Calculated properties

compound, space group, case, theory, mean atomic volume [Å³ per atom]
trigonal ordered Cd₀.₅Zn₀.₅S, P3m1, +1% uniaxial strain along [0001], DFT (PBEsol), 21.9